formula	space group	system	functional	remark	mean absolute local magnetic moment [μ_B]	largest local magnetic moment magnitude [μ_B]
cobalt silicide CoSi	P2$_{1}$3	randomly located silicon vacancy defects (V_Si), 12.0 per 100 lattice sites, or 24% of the Si sites, begun with parallel moments	PBEsol	-	0.12	1.30
Co	P6$_{3}$/mmc	N atoms randomly occupying interstitial sites, 6.2 per 100 lattice sites, begun with parallel moments	r2SCAN on PBEsol geometries	this functional tends to overestimate metals' moments	1.63	1.95